DFT results

When ZrNbF6 in Fm-3m (-0.5% biaxial strain in the (111) plane) is calculated with DFT (PBE), the volume is 18.2 Å³/atom. When spinel CdAl$_2$O$_4$ is calculated with DFT (PBEsol), the volume is 10.6 Å³/atom.